Compound & Symmetry & Method & Result \\
\hline
Y5Mg13Zn5 & Cmcm & DFT (r2SCAN) & average volume per atom 22.5 Å3/atom \\
SrMg3GeN4 & Cm & DFT (r2SCAN) & zz component of the Sr electric-field-gradient tensor in its principal axis system -6.17 ×10²¹ V/m²; asymmetry parameter η of the Sr EFG tensor 0.92; Sr quadrupolar coupling magnitude 45.5 MHz; highest Sr NQR frequency 7.03 MHz; zz component of the Ge electric-field-gradient tensor in its principal axis system -9.13 ×10²¹ V/m²; asymmetry parameter η of the Ge EFG tensor 0.10 \\
Mg$_{3}$PtIn$_{3}$Ge$_{2}$ & P$\bar{6}$2m & DFT (r2SCAN) & imaginary part of the interband dielectric function at 3 eV 22; imaginary part of the interband dielectric function at 5 eV 6.0 \\
TiV$_{2}$Pt & Ama2 & DFT (r2SCAN) & first-neighbor distance r(V–V) 2.42 Å; Ti–V nearest-neighbor distance 2.43 Å; Ti–Pt nearest-neighbor distance 2.70 Å \\
CaMn$_{2}$Bi$_{2}$ & P2$_{1}$/m & DFT (r2SCAN) & mass per unit volume 7.12 g/cm³ \\
Ag$_{2}$InBSe$_{4}$ & I$\bar{4}$ & DFT (r2SCAN) & mean Bader atomic volume of silver 23.2 Å^3; mean Bader atomic volume of indium 20.9 Å^3; mean Bader atomic volume of boron 7.0 Å^3; mean Bader atomic volume of selenium 28.4 Å^3 \\
Sc$_{2}$IrAg & Fm$\bar{3}$m & DFT (r2SCAN) & optical absorption per unit volume of a small spherical particle in water between 400 and 700 nm 20 μm²/μm³; optical absorption per unit volume of a small spherical particle in water between 700 and 1350 nm 7.7 μm²/μm³ \\
MgNiIn4 & Cmcm & DFT (r2SCAN) & mean Bader atomic volume of magnesium 8.6 Å^3; mean Bader atomic volume of nickel 19.2 Å^3; mean Bader atomic volume of indium 25.3 Å^3 \\
CaNi2Si3 & Cmcm & DFT (r2SCAN) & real permittivity ε′ at 633 nm 0.56; ε$_{2}$ at 633 nm 23 \\
NH4Li(NH3)4PNH2S3·NH3 & P-1 & r2SCAN+rVV10 & occupation n_3p per S atom 4.7; VBM-referenced center of mass of the occupied S 3p partial DOS -1.42 eV \\
Sc$_{3}$Cu$_{4}$Ga$_{7}$ & C2/m & DFT (r2SCAN) & Sc 3d contribution to N(E$_{F}$) in states per eV per Sc atom 0.58; Cu 3d contribution to N(E$_{F}$) in states per eV per Cu atom 0.078; Ga 4s contribution to N(E$_{F}$) in states per eV per Ga atom 0.022; Ga 4p contribution to N(E$_{F}$) in states per eV per Ga atom 0.18 \\
Rb2PbZnO4 & I-4 & DFT (r2SCAN) & occupation n_3d per Zn atom 9.9; VBM-referenced center of mass of the occupied Zn 3d partial DOS -4.38 eV; occupation n_2p per O atom 5.1; VBM-referenced center of mass of the occupied O 2p partial DOS -1.75 eV \\